{"compound": "tetragonal Sc2RuZn4(100) slab", "space_group": "P4/nmm", "system": "10.0 Å slab", "method": "HISS", "calculated band gap E_g [eV]": 0.00}
{"compound": "monoclinic ordered WS1.5Te0.5", "space_group": "P2/m", "system": "sheet, 2L", "method": "TASK", "calculated band gap E_g [eV]": 1.62}
{"compound": "trigonal KLi2LuSb2(11-20) slab", "space_group": "P-3m1", "system": "9.2 Å slab", "method": "HSEsol", "calculated band gap E_g [eV]": 1.37}
{"compound": "Ta2MoN3", "space_group": "P-6m2", "system": "(11-20) surface, 5.8 Å film", "method": "HISS", "calculated band gap E_g [eV]": 0.00}